Calculated properties

crystal  space group  method  relative energy vs. the Cc polymorph [meV/atom]
CO2  P42/mnm  TPSS  936.6